{"compound": "CCHC(O)CHC/Ru(0001) adsorption system", "method": "rev-vdW-DF2", "sum of net atomic Bader charges over the adsorbate [e]": -1.35, "change in work function due to adsorption of one adsorbate per 1.02 nm² [eV]": -0.15, "highest harmonic vibrational frequency of the adsorbate [cm^-1]": 3054}
{"compound": "Ir", "system": "substitutional Mn impurity", "method": "DFT-r2SCAN", "local magnetic moment on the solute atom [μB]": 3.4, "change in total magnetic moment due to the defect [μB]": 2.5}
{"compound": "gas-phase dissociative ionization e⁻ + Sn(allyl)Cl3 → Sn(allyl)Cl2 + Cl⁺ + 2 e⁻", "method": "ωB97M-V//ωB97X-D3(BJ)", "remark": "not checked against measurements", "thermochemical threshold E_th(0 K) [eV]": 16.63}
{"compound": "OH-terminated amorphous InGaZnO4 (6.9 OH nm⁻²)", "system": "In atom (bonded to 2 O of the surface) of intact adsorbed InCp, surface coverage 0.86 nm⁻²", "method": "PBEsol ΔSCF on r2SCAN+rVV10 geometries", "remark": "its lab check passed, but had no case like this; one small patch, and a learned potential made the glass; the surface is metastable, as it has a lower form; partly dissociated, with a bond stretched by over 18%; its calibration, in a metal, may not carry over", "In 3d5/2 BE (vs. E_vac of the adsorbate-free surface, one-point calibration to experiment) [eV]": 449.46}
{"compound": "H_i defect in amorphous In-Ga-Zn oxide, cation ratio In:Ga:Zn = 2:2:1", "system": "structure 1, 168 atoms per cell", "method": "DFT-HSE06", "remark": "a learned potential made the glass; the activation energy is too high, to judge by measurements", "long-range diffusion barrier relative to the most stable site, q = +1 [eV]": 1.38}
{"compound": "AlH3(N(CH3)3) adsorbed on Al-terminated θ-CuAl2(001) precovered with 21.9 Cu per nm²", "system": "slab area 1.46 × 10⁻¹⁴ cm² per cell", "method": "r2SCAN+rVV10//rev-vdW-DF2", "remark": "the same calculation in rev-vdW-DF2 missed its lab check on clean surfaces; the surface itself rearranges; the layer rearranges into a lower form than its reference; an adsorbed state may be short-lived; it may split as it lands; the layer has a lower arrangement that the search missed; the layer is metastable", "adsorption energy ΔE_ads (exothermic negative) [eV]": -3.08, "change in E_ads with respect to the pristine surface (positive = less strongly bound) [eV]": -1.08}
{"compound": "pristine β-Si3N4(0001)", "system": "Br atom (bonded to H, and to Si of the surface) of intact adsorbed HBr, surface coverage 0.67 nm⁻²", "method": "PBEsol ΔSCF on r2SCAN+rVV10 geometries", "remark": "not checked against measurements; the surface is metastable, as it has a lower form; at best metastable, as a reacted form is lower", "E_B(Br 3d5/2) − E_B(Br 3d5/2, Br bonded to H in HBr gas) [eV]": -0.01}
{"compound": "decomposition of surface-bound SiH2OC(CH3)(CHC(CH3)(O)) to adsorbed acetylacetonate and adsorbed SiH2 on rhodium (211)", "system": "acac: acetylacetonate", "method": "r2SCAN+rVV10//rev-vdW-DF2", "remark": "the same calculation in rev-vdW-DF2 missed its lab check; the barrier may be too low, as DFT didn't follow the whole path; the slab's lower magnetic state isn't used", "activation barrier relative to the adsorbed reactant [eV]": 0.97}